DFT results

When Si: the Si(001) surface with 1 Cl and 2 H added, structure 4fd27e is calculated with PBEsol, the energy difference ΔE with respect to the starting configuration is -1.13 eV. When HfO2: monoclinic HfO2 with 1 Mg and 1 O added, in charge state +2, structure e8fab4 is calculated with DFT-r2SCAN, the energy difference ΔE with respect to the starting configuration is 0.06 eV.